Computed values

a-In–Ga–Zn–O with cation ratio In:Ga:Zn = 1:1:2, In atom (bonded to 5 O; 3.28 Å from the defect) at interstitial H (charge -1; as H on metal; nearest metals Zn at 1.7 Å, Ga at 1.7 Å, Zn at 2.9 Å, Zn at 3.0 Å and In at 3.3 Å) | LAK on r2SCAN geometries (remark: such values missed their lab check, which had only other elements; a learned potential made the glass; usually not the lowest form at this charge; includes a lasting rearrangement of the glass) | quadrupole coupling C_Q of ¹¹⁵In: -94 MHz
single tungsten atom substituted into the aluminum lattice 2.4 Å beneath the (111) face | BEEF-vdW on rescaled rev-vdW-DF2 geometries (remark: the same calculation in rev-vdW-DF2 missed its lab check on pure metals) | substitution energy (W taken from solid W, Al returned to solid Al): -0.04 eV | segregation energy (from the like site 4.7 Å deep, negative if this site is favored): 0.38 eV
4H-CSi, Li interstitial defect, 4H polytype, charge +1 | DFT-HSE06 | on-site force constant of Li (softest direction): 14.7 eV/Å² | on-site force constant of Li (intermediate direction): 14.7 eV/Å² | on-site force constant of Li (stiffest direction): 14.8 eV/Å²
bare Mo(110), reaction Ru(tmm)(CO)3 → Ru(tmm)(CO)3* (between the inhibitors; Ru(tmm)(CO)3 = tricarbonyl(trimethylenemethane)ruthenium) at a full inhibitor layer of ethanol (bound by EtOH → C2H5O* + ½ H2; 5.9 per nm²), less one molecule per cell,, 1.54 nm² cell | r2SCAN+rVV10 (remark: not checked against measurements; the inhibitors move aside, over an unknown barrier; the reference layer relaxed to a lower form) | reaction energy (from the separated reactants to the adsorbed products): -3.95 eV
bare TiN(100), butylphosphonic acid adsorbed, 1.16 nm² cell | RPBE//r2SCAN+rVV10 (remark: not checked against measurements; the adsorbed molecule has all but reacted) | molecular adsorption energy (negative if bound): 0.10 eV
the gas-phase dissociation FeCl2(CO) → FeCl2 + CO | ωB97M-V//ωB97X-D3(BJ) (remark: not checked against measurements) | bond dissociation energy at 0 K: 0.48 eV
diamond cubic Si, Mn on a lattice site, net spin 2 μB at charge +1 and 3 μB at charge 0 | DFT-HSE06 (remark: may be a broken-symmetry spin state; such values missed their lab check) | relaxation energy (charge +1, from the geometry of charge 0): 0.11 eV | Huang Rhys factor (charge +1, from the geometry of charge 0): 5.6 | effective phonon energy (charge +1, along the +1/0 configuration coordinate): 19 meV | relaxation energy (charge 0, from the geometry of charge +1): 0.10 eV | Huang Rhys factor (charge 0, from the geometry of charge +1): 5.6 | effective phonon energy (charge 0, along the +1/0 configuration coordinate): 19 meV
otherwise clean Si0.75Ge0.25(001)-(2×1) coherently strained to Si (−1.0% strain), reaction H* + H* → H2(g) (recombinative desorption) at the two atoms of one dimer (Si-H and Si-H), 2.36 nm² cell | HSE06-D3(BJ)//r2SCAN+rVV10 (remark: r2SCAN+rVV10 missed its lab check on barriers; one random arrangement of the alloy) | activation barrier: 2.41 eV | reverse barrier (from the adsorbed products): 0.54 eV
[Ru(H2O)6]³⁺ + C2H4N4 ⇌ [Ru(C2H4N4)(H2O)5]³⁺ + H2O in water, ligand, in any protonation state: 3-amino-1,2,4-triazole | ωB97M-V/SMD//B3LYP-D4 with 12 explicit outer waters (remark: this method missed its lab check; the method's mean absolute error on like measurements is 1.8 log units) | log10 of the binding constant at 25 °C: 9.5 | standard Gibbs energy of reaction at 25 °C: -54.4 kJ/mol
amorphous InGaO_x (In/Ga = 1/5), O atom (neighbours Ga at 1.86 Å (which has 3 O), Ga at 1.90 Å (4 O), Ga at 1.92 Å (4 O); 2.14 Å from the defect) at an O vacancy (charge +1; the missing O was bonded to 1 In and 2 Ga; nearest metals Ga at 1.7 Å, In at 1.9 Å, Ga at 2.3 Å, Ga at 3.2 Å and Ga at 3.4 Å) | LAK on r2SCAN geometries (remark: a learned potential made the glass; this form is never the stable one in HSE06) | net s spin on the atom (in its PAW sphere): 0.008 electrons | net p spin on the atom (in its PAW sphere): 0.062 electrons
P21/c monoclinic Hf0.5Zr0.5O2 with 3.12% La and 3.12% Sc cation-site substitution and 1.56% compensating O-site vacancies, stress-free, one quasi-random Hf15Zr15LaScO63 cell | DFT-r2SCAN (remark: not checked against measurements) | shortest edge of the pseudocubic cell: 5.145 Å | middle edge of the pseudocubic cell: 5.215 Å | longest edge of the pseudocubic cell: 5.322 Å
the gas-phase reaction Ru(C2H5)Cp(CO)2 + Si(OH)4 → Ru(OSi(OH)3)(C2H5)(CO)2 + CpH, second reactant: a molecular model of a silanol, in a model with no Si-H; surface modeled: silica | ωB97X-D3(BJ) | Ru-C distance (reacting bond in the first reactant): 2.25 Å | Ru-C Mayer bond order (reacting bond in the first reactant): 1.82 | Hirshfeld charge on the Ru in the first reactant: 0.33 e | H-O distance (reacting bond in the second reactant): 0.96 Å | H-O Mayer bond order (reacting bond in the second reactant): 0.94